MS-PBEl gives the (110) face of FeMnAs (F4̄3m) (t_film = 7.7 Å) (remark: doubtful) a total magnetic moment per atom of 0.66 μB/atom.
r2SCAN gives Cs2SnZn2Te4 (C2/m) a V/N of 36.4 A^3/atom.
PBEsol predicts that a neutral C interstitial in Y2PtGa8 (P4/mmm) (44-atom cell) has a density of states within about 0.4 eV of the Fermi energy of 0.334 states/eV per atom.
AM05 gives a neutral vacant Co site (15-fold site) in Co₅Si₃ (P6₃/mcm) (32-atom simulation cell, Co-rich chemical potentials) (remark: doubtful: it includes the strain energy of another functional's geometry) a formation enthalpy of 1.01 eV.
PBEsol predicts that BiSnAu (P3m1) has a formation enthalpy of -0.08 eV per atom.
PBEsol predicts that the (110) face of PdCo₂Fe₃ (P4/mmm) (t_film = 7.7 Å) has a total magnetic moment per atom of 2.02 μB/atom.
HSE12+SOC gives the (110) face of AlRbS₂ (Ama2) (t_film = 7.8 Å) an EA of 2.36 eV.
MACE-MPA-0 (machine-learned potential) predicts that LaRhNiSi2 (I-4m2) has a bulk modulus of 109 GPa.
PBEsol gives Mg on the Ru site in Al₂Ru (I4/mmm) (site fraction 1/9) a substitution energy of 2.70 eV.
r2SCAN gives Ca substituting for La in Mg10LaPd2 (Fmmm) (1 in 4) a substitution energy of 0.45 eV.
HSE06 predicts that the (11-20) surface of BeHgS2 (R3m) (3.7 Å film) has a calculated direct gap E_g,dir of 3.495 eV.
OFR2 gives the (100) face of SnNiRhLaAs (P4/nmm) (t_film = 4.3 Å) a WF of 3.87 eV.